compound, space group, system, method, remark, result
BiRh2Te3, Pc, (010) surface, RPBE, "on (010), nearest to Rh", "final-state energy E_FS for CH₄ dissociation (adjacent fragments, RPBE) 1.73 eV"
In₂Tl₂PtPd₃Ba₂, No. 115, (112) face, RPBE, "on (112), C next to Pt, O to Ba, In and Pd", "final-state energy E_FS for CO₂ dissociation (adjacent fragments, RPBE) 0.04 eV"